First-principles data

Ga2AlB2P5 [R3m], R3m order with 36% unlike pairs by GAM (remark: doubtful: it includes the strain energy of another functional's geometry) -> energy relative to the R3m order with 14% unlike pairs 4.926 meV/atom